Q: What does r2SCAN meta-GGA give for Li2TcCl6 in No. 162?
A: The Bader charge of Cl is -0.60 e.

Q: What does r2SCAN meta-GGA give for monoclinic lithium hexachloroindate?
A: The Bader charge of Cl is -0.75 e.